wurtzite MgO, uniaxial [11-20] strain of -0.8% by SCAN -> calculated E<sub>g</sub> (direct) 4.181 eV [lab value: unstrained MgO (Fm-3m): band gap 7.7 eV (direct, optical)]
Pb<sub>2</sub>P<sub>2</sub>S<sub>7</sub> [C2] by GGA-PBE -> calculated E<sub>g</sub> (direct) 1.950 eV
In2GaAlS6 [P-6m2] by GGA-PBEsol -> calculated E<sub>g</sub> (direct) 0.380 eV
CsRbSnI<sub>6</sub> [F-43m], +2.25% axial strain along [111] at fixed cross-section by HSE -> calculated E<sub>g</sub> (direct) 0.771 eV